Calculated properties

AlH<sub>2</sub>(CH<sub>3</sub>)* on Al-terminated D0₂₃ (tI16) ZrAl<sub>3</sub>(110) by detailed balance with unit sticking on optB88-vdW//rev-vdW-DF2 (remark: the same calculation in rev-vdW-DF2 missed its lab check on binding energies) → lg(k<sub>des</sub>/s⁻¹) at T = 200 °C -4.6, lg(k<sub>des</sub>/s⁻¹) at T = 300 °C -0.8, lg(k<sub>des</sub>/s⁻¹) at T = 400 °C 1.9
short-circuited stack of SrO-terminated SrRuO<sub>3</sub>(001) bottom electrode, tetragonal P4mm BaTiO<sub>3</sub> (001) film and Al(001) top electrode, 17 cation planes thick, ending in TiO2, cubic perovskite SrRuO3 and fcc Al strained to fit the film, abrupt single-domain model, polarized away from the top interface, reached by spontaneous reversal from the opposite polarity, at the interface that the polarization points toward by r2SCAN+rVV10 (remark: not checked against measurements; an electrode reconstructed) → film–electrode spacing, measured from the outermost cations to the first electrode plane 1.88 Å, rumpling of the electrode's first atomic plane 0.14 Å, net Bader charge on the half of the electrode adjacent to the interface 0.28 e/nm², average atoms-in-molecules (AIM) charge q(O) of the film's outermost oxygen -1.32 e, largest outward offset of the film's O from its terminal cation layer -0.11 Å
4H-CSi, gallium-on-silicon substitution complexed with an oxygen-on-carbon substitution, ground-state configuration in each charge state by DD-r2SCAN (remark: not checked against measurements) → relaxation volume in charge state 0 5.2 Å³, dE_f/dε for biaxial strain in the (001) plane, tension positive, q = 0 -161 meV/%, strain sensitivity of the defect formation energy under [100] uniaxial tensile stress, signed minimum over orientations (q = 0) -115 meV/%, strain derivative of the defect formation energy for uniaxial stress along [100] (tensile strain positive), charge state 0, maximum over defect orientations -21 meV/%
first transition state for Zr–O bond cleavage in Zr(OH)<sub>3</sub>-OZr(OH)<sub>3</sub> (ZrO<sub>2</sub> cluster model) by HF in water, 4 further explicit waters, etchant at 1 mol/L, a path on which the metal first binds the new group; at this point: Zr-F forms by ωB97M-V/SMD//B3LYP-D4 → Wiberg bond index of the Zr–O bond to the leaving group 0.80, IAO-derived charge of the zirconium center 1.76 e, IAO charge on the leaving O -0.81 e, Wiberg bond index of the forming Zr–F bond 0.07
Al<sub>4</sub>AsSb<sub>3</sub> (space group P-43m, #215), ruthenium-on-aluminum substitution, atomically ordered alloy by DD-RSH-CAM → zero-phonon line for hole capture in charge state -1 0.98 eV, relaxation energy E<sub>rel</sub> (hole capture, initial charge -1) 0.15 eV, mean phonon energy ħω for hole capture at q = -1 26 meV, Huang–Rhys factor (lower bound) for hole capture in the -1 charge state 6.0, classical hole capture barrier from the configuration coordinate diagram (initial charge -1) 1.10 eV, PL peak position for radiative hole capture by the -1 charge state 0.82 eV
bare (111)-oriented aluminum surface, C atom (in C11H10Co2O5; bonded to 3 H and C; one of 3 alike) of the adsorbed product of the step CCTBA → CO* + C11H10Co2O5* (CCTBA dissociates at its Co-C bond), surface concentration Γ = 0.91 nm⁻² by PBEsol ΔSCF on r2SCAN+rVV10 geometries (remark: not checked against measurements; the product may have lower forms) → core-level C 1s binding-energy shift (relative to C bonded to 3 H and C in gaseous CCTBA, after adding the adsorbate-free surface's work function) -1.77 eV
amorphous In-Ga-Zn-O (In:Ga:Zn = 3:1:1), Zn atom (bonded to 5 O; 2.54 Å from the defect) at interstitial H (charge -1; as a hydroxyl; nearest metals Ga at 2.4 Å, Zn at 2.5 Å, In at 2.6 Å, In at 2.8 Å and In at 2.9 Å) by LAK on r2SCAN geometries (remark: such values missed their lab check; a learned potential made the glass; it may ionize in a larger cell; metals trap two of the electrons, and in HSE06 such forms are almost never as stable as charge +1; includes a lasting rearrangement of the glass) → electric quadrupole interaction constant C_Q(⁶⁷Zn) -15.4 MHz
diffusion of the pair of substitutional S and a vacancy on Ni sites along the Σ5 (210)[001] symmetric tilt grain boundary in CsCl-type NiAl by r2SCAN (remark: not checked against measurements; a path might leave an antisite behind; may depend on the cell's width; a lower path may exist) → activation energy for migration along [001] 1.34 eV, lowest-direction migration energy relative to bulk -1.54 eV, migration barrier in the easiest direction minus the bulk's, plus the segregation energy -3.32 eV
amorphous SiO2 with 4.1 OH per nm², surface O atom (bonded to Si, and to Mo of the adsorbate; 0.5 Å below the adsorbate-free surface's top heavy atom; one of 2 alike) beside the adsorbed product of the step O-H* + (O)2MoCl3* → (O)3MoCl2* + HCl (earlier: MoCl5 binds at O-H and loses Cl as HCl, then the grafted group loses Cl as HCl to another O-H), coverage 0.69 per nm² by r2SCAN on r2SCAN+rVV10 geometries (remark: one small patch, and a learned potential made the glass; the surface is metastable, as it has a lower form; the product may have lower forms) → ground-state partial charge on O from Bader analysis -1.23 e, atoms-in-molecules (AIM) charge on O with the core vacancy present and its charge counted -0.76 e, full span of initial-state O 1s XPS shifts within the set of like atoms (highest − lowest) 0.47 eV
F_O defect in a-In-Ga-Zn-O with a cation ratio of In:Ga:Zn = 2:1:1, in place of an O atom that was bonded to four In atoms at 2.10, 2.17, 2.19 and 2.38 Å by HSE06 (remark: a learned potential made the glass; not checked against measurements; one site in one model) → Fermi level, counted upwards from the conduction band minimum, at which the ion takes two electrons and parts into a neutral O vacancy and a distant ion (charge +1) 0.57 eV
monoclinic HfO2 (space group P21/c), N on O's site next to N on O's site, on the O site with 3 Hf neighbours at a mean 2.08 Å and the O site with 3 Hf neighbours at a mean 2.08 Å, net spin 1 μB at charge +3 and 2 μB at charge +2, in a metastable form at charge +3 by DD-r2SCAN (remark: it has rearranged away from the named sites; the spin is unsure; the host also self-traps holes; such values missed their lab check) → vertical PL energy, valence band hole captured by the defect at q = +2 0.88 eV, Franck-Condon photoionization energy for hole release from charge +3 3.68 eV
Si, substitutional gold dopant complexed with a hydrogen interstitial, ground-state configuration in each charge state by r2SCAN (remark: the spin is unsure) → (0/−) charge transition level above the VBM 0.46 eV, pressure coefficient of the (0/-1) charge transition level with respect to the valence band edge -8 meV/GPa, linear pressure coefficient of E<sub>CBM</sub> − ε(0/-1) -9 meV/GPa
surface reaction cyclo[CH<sub>2</sub>CH<sub>2</sub>CH<sub>2</sub>CH<sub>2</sub>CH<sub>2</sub>CH<sub>2</sub>CHCH](ads) → cyclo[CH<sub>2</sub>CH<sub>2</sub>CH<sub>2</sub>CHCH<sub>2</sub>CH<sub>2</sub>CHCH](ads) + H(ads) on Ir(100) by rev-vdW-DF2 → d(C–H) at the transition state for the bond being cleaved 1.52 Å, imaginary frequency of the transition state (magnitude, rigid slab) 815 cm⁻¹, Bader charge on the adsorbate in the transition state (net) -0.02 e, ZPE correction to E<sub>a</sub>,fwd -0.20 eV
amorphous Al<sub>2</sub>O<sub>3</sub> surface with OH at an areal density of 7.2 nm⁻², C atom (bonded to 3 H and N; one of 4 alike) of intact adsorbed SiMe2(NMe2)2, surface concentration Γ = 0.90 nm⁻² by HSE06 ΔSCF on r2SCAN+rVV10 geometries (remark: not checked against measurements; one small patch, and a learned potential made the glass; the surface is metastable, as it has a lower form) → ΔE<sub>b</sub>(C 1s) vs. C bound to 3 H and one N in gaseous (CH3)2Si[N(CH3)2]2 0.24 eV
amorphous HfO2 on amorphous In3GaZn2O8, added O atom (bonded to 3 Hf at 2.08 to 2.27 Å; 2.7 Å into the amorphous HfO2 from the interface) at interstitial O (charge -2; 2.7 Å into the amorphous HfO2 from the interface) in a stack by HSE06 (remark: one small model of the interface; includes a wider rearrangement of the stack; atoms move off their sites) → ground-state intrinsic atomic orbital charge q<sub>IAO</sub> of O -0.80 e
elementary step cyclo[C(CH<sub>3</sub>)(SiCl)CHCHCHCH]* → cyclo[C(CH<sub>3</sub>)(Si)CHCHCHCH]* + Cl* on Si-terminated HfSi (210), axes b < c < a by harmonic transition-state theory on optB88-vdW//rev-vdW-DF2 (remark: the same calculation in rev-vdW-DF2 missed its lab check on barriers) → 200 °C forward rate constant, log10(k/s⁻¹) 10.3, 300 °C forward rate constant, log10(k/s⁻¹) 10.7, 400 °C forward rate constant, log10(k/s⁻¹) 11.0, log10 of the reverse rate constant in s⁻¹ at 300 °C, per site at unit coverages 11.2